Simulation summary

We ran LDA on MnCoTiSi$_{2}$ in I-4m2 (remark: without LO-TO splitting) and found that its highest optical phonon frequency at Γ is 539 cm⁻¹.
We ran r2SCAN on ScPbIO6 in P312 (remark: doubtful: two programs disagree under PBEsol) and found that its median photon energy of the optical transitions is 8.068 eV.
We ran HSE06 on Si$_{2}$CGe in C2/m (remark: doubtful: a label or description may not fit the structure that was computed) and found that its calculated E$_{g}$ is 0.00 eV.
When Ni13CoIr2 in P4/mmm is calculated with MACE-MPA-0 (machine-learned potential), the lowest zone-centre optic mode frequency (negative when imaginary) is -107.5 cm⁻¹.
When monoclinic Pb6SSeTe4 in Cm, monoclinic (-2% biaxial strain in the (100) plane) is calculated with MACE-MPA-0 (machine-learned potential), the strain-induced change in total energy is 8.064 meV/atom and the mean biaxial stress (tension positive) is -2.132 GPa.
We ran r2SCAN+D3(BJ) on Bi$_{3}$AsS$_{2}$Te$_{4}$ in R3m and found that its hole eff. mass (directional harmonic avg.) is 0.494 m_0.
We ran r2SCAN-L on NaCl-type neptunium monophosphide and found that its formation energy per atom is -1.35 eV/atom.
When antiperovskite FeCo$_{3}$N ([110] axis strained by +2.4%, remaining dimensions unchanged) is calculated with PBEsol, the near-Fermi-level density of states (DOS, window half-width ≈ 0.2 eV) is 0.814 states/eV per atom, the spin polarisation in the vicinity of the Fermi level is -69.47 %, the maximum spin magnetic moment on a single atom is 3.052 μB, the E$_{MCA}$ (positive: easy axis, negative: easy plane) is 0.007 meV/atom, the K$_{MCA}$ (> 0 for an easy axis) is 0.116 MJ/m³ and the orbital magnetic moment of the most magnetic element is 0.080 μB.
We ran rev-vdW-DF2 on C8H18N2Te4 in C2/m (at 0.5 GPa) and found that its electron band mass is 1.45 m_0.
When In$_{2}$Al$_{2}$BP$_{5}$ in Cm (+2.4% (010) biaxial strain, out-of-plane dimension fixed) is calculated with HSE06, the calculated E$_{g}$ is 1.53 eV.
When baddeleyite-type titanium dioxide is calculated with r2SCAN, the calculated E$_{g}$ (direct) is 2.704 eV. In experiments on TiO2 (anatase, I41/amd), the smallest direct gap is 3.5 eV.
We ran HSE06 on MgMnMo2O8 in P2 (+0.5% biaxial strain in the (010) plane) and found that its maximum spin magnetic moment on a single atom is 4.545 μB, its strain-induced change in total energy is 0.355 meV/atom and its mean biaxial stress (tension positive) is 1.295 GPa.
We ran rev-vdW-DF2 on W$_{3}$PtS$_{6}$Se$_{2}$ in P3m1 and found that its V/N is 19.0 Å^3/atom.
When Li3Tl in Fm-3m is calculated with r2SCAN, the elastic constant C$_{44}$ is 27.35 GPa and the Hill-averaged Poisson ratio is 0.256.
When Fe$_{3}$Au$_{5}$CoNi in Pm is calculated with r2SCAN (remark: doubtful: it includes the strain energy of another functional's geometry), the formation energy per atom is 0.13 eV/atom.
When FeSb$_{2}$O$_{6}$ in P-31m is calculated with r2SCAN, the V/N is 11.7 Å^3/atom.
When GdMn2Si2 in I4/mmm (+0.8% biaxial strain in the (001) plane) is calculated with SevenNet-l3i5 (machine-learned potential), the V/N is 16.0 Å^3/atom.
When Pb$_{4}$Sb$_{6}$S$_{13}$ in P1 (at a pressure of 1.5 GPa) is calculated with rVV10, the calculated E$_{g}$ is 0.92 eV.
We ran TASK on 1T-HfS2 in P-3m1 (+1% uniaxial strain along [0001]) and found that its electron band mass is 0.63 m_0.
We ran MS2 on InAl$_{3}$P$_{3}$Sb in Pmm2 and found that its electron band mass is 0.31 m_0.
We ran HSE06 on Na4HF3 in Pm-3m and found that its calculated E$_{g}$ is 6.68 eV.
When W$_{2}$MoS$_{2}$Se$_{2}$Te$_{2}$ in P3m1 (+3% (0001) biaxial strain, out-of-plane dimension fixed) is calculated with r2SCAN+D3(BJ), the mean distance to the closest neighbouring atom is 2.576 angstrom, the d$_{min}$(W–first shell) is 2.470 angstrom and the maximum distance from W to its first-shell neighbors is 2.558 angstrom.
We ran r2SCAN+D3(BJ) on TiPt2Se4Te2 in Cm and found that its near-Fermi-level density of states (DOS, window half-width ≈ 0.2 eV) is 0.206 states/eV per atom.
When Ag$_{10}$AlCd in C2/m (under biaxial strain of -0.75% in the (010) plane) is calculated with r2SCAN, the unit-cell edge length a is 9.590 angstrom, the length of lattice vector b is 8.835 angstrom, the c-axis lattice parameter is 4.960 angstrom, the density is 9.794 g cm⁻³, the mean distance to the closest neighbouring atom is 2.850 angstrom and the d$_{min}$(Cd–first shell) is 2.904 angstrom.
When TlCuSe in P6$_{3}$/mmc is calculated with PET-OMAD-S (machine-learned potential), the elastic constant C$_{44}$ is 15.13 GPa, the Hill-averaged Poisson ratio is 0.352, the v$_{L}$ (polycrystal) is 2.849 km s⁻¹, the v$_{t}$ (polycrystal) is 1.361 km s⁻¹ and the elastic-constant Debye temperature T$_{D}$ is 160.7 K.
When FeCoPd$_{4}$Mn$_{10}$ in C2/m is calculated with PET-OMat-S (machine-learned potential), the lowest zone-centre optic mode frequency (negative when imaginary) is 73.10 cm⁻¹.
When TiNb$_{2}$TaC$_{4}$ in P2/m is calculated with r2SCAN, the near-Fermi-level density of states (DOS, window half-width ≈ 0.2 eV) is 0.323 states/eV per atom.
We ran LDA on V2C in Pnma and found that its optical reflectivity at a wavelength of 589 nm is 57.49 %, its index of refraction n for 589 nm light is 4.050, its imaginary refractive index (589 nm) is 3.550, its index of refraction n for 193 nm light is 1.595 and its imaginary refractive index (193 nm) is 2.687.
We ran HSE06 on In3AlN3As in P3m1 (on the lattice of In3AlN3P) and found that its calculated E$_{g}$ is 0.00 eV.
When lonsdaleite (C) in P63/mmc is calculated with HSE06+BSE, the refractive index at 589 nm including excitonic effects is 2.454. Measurements on C (diamond, Fd-3m) find a refractive index of 2.417 (average index).
When BaClI in C2/m is calculated with LDA, the calculated E$_{g}$ (direct) is 4.295 eV.
We ran GW (G0W0 from r2SCAN) on Na$_{4}$GaCl$_{5}$ in C2/m and found that its calculated E$_{g}$ (direct) is 6.151 eV.